## W(110) on HfO2(101) (tetragonal zirconia structure)
r2SCAN+rVV10 results
interface spacing: 1.63 Å

## Fe(110) on ZrO2(−111) (baddeleyite structure)
r2SCAN+rVV10 results
interface spacing: 1.43 Å

## interface between Be (0001) and MgO (110) (rock salt type)
r2SCAN+rVV10 results
interface spacing: 2.17 Å

## interface between Rh (001) and MgCO3 (10−14) (calcite type)
r2SCAN+rVV10 results
interface spacing: 2.03 Å

## interface between Cr (110) and HfO2 (001) (baddeleyite structure)
r2SCAN+rVV10 results
interface spacing: 1.51 Å

## interface between Hf (0001) and ThO2 (110) (fluorite type)
r2SCAN+rVV10 results
interface spacing: 2.25 Å

## interface between Ir (111) and CaF2 (110) (fluorite type)
r2SCAN+rVV10 results
interface spacing: 2.27 Å

## interface between Ni (001) and La2SiO5 (−101) (X1 oxyorthosilicate type)
r2SCAN+rVV10 results
interface spacing: 1.63 Å

## interface between Mg (0001) and YF3 (111) (β-YF3 type)
r2SCAN+rVV10 results
interface spacing: 2.00 Å

## interface between Cu (111) and HfO2 (110) (polar orthorhombic hafnia structure)
r2SCAN+rVV10 results
interface spacing: 2.06 Å